Simulation summary

At the DFT-PBEsol level, RbVCl₆ (Imm2) (remark: doubtful) shows a m_e* of 1.78 m_0.